r2SCAN meta-GGA predicts that RbW2O6 (Fd-3m) has a total magnetic moment per atom of 0.11 μ_B/atom.
r2SCAN meta-GGA gives Hf2ZrPbB5 (Cmmm) a ΔH_f of -0.88 eV/atom.